First-principles data

1. Li<sub>7</sub>VO<sub>6</sub> in No. 146: DFT (PBEsol) (remark: without LO-TO splitting) highest Γ-point phonon frequency 700 cm⁻¹
2. Ru<sub>3</sub>NiSi<sub>4</sub> in No. 146, in the Co<sub>3</sub>NiSi<sub>4</sub> lattice: LAK electronic DOS in a window of about ±0.2 eV centered on the Fermi energy 0.535 states/eV per atom
3. K<sub>5</sub>CoP<sub>2</sub> in No. 194: DFT (PBE) net spin moment 0.25 μB per atom
4. FeCoNi in No. 44: DFT (PBEsol) formation energy from the elements 0.02 eV/atom